Calculated properties

RPBE ΔSCF on r2SCAN+rVV10 geometries run on bare Ru(0001), surface Ru atom (bonded to 9 Ru, and to C of the adsorbate; 0.1 Å above the adsorbate-free surface's top heavy atom) beside reacted CoCp(CO)2 (split into C6H5CoO (on Ru) and CO (on Ru)), coverage 0.99 per nm² (remark: its lab check passed, but had no case like this; other products may be lower) finished: Ru 3d5/2 core-level binding energy relative to EF (calibrated against one experimental peak) = 279.93 eV, Ru 3d5/2 binding energy shift relative to the substrate peak = -0.07 eV
PBEsol ΔSCF on r2SCAN+rVV10 geometries run on pristine RuAl (110) facet, surface Ru atom (bonded to 6 Al and 4 Ru, and to 2 C of the adsorbate; 0.2 Å above the adsorbate-free surface's top heavy atom) beside intact adsorbed NiCp2, adsorbed at a surface density of 1.00 × 10¹⁴ per cm² (remark: its lab check passed, but had no case like this; partly dissociated, with a bond stretched by over 18%; its calibration, in a metal, may not carry over) finished: Ru 3d5/2 core-level binding energy relative to EF (calibrated against one experimental peak) = 278.94 eV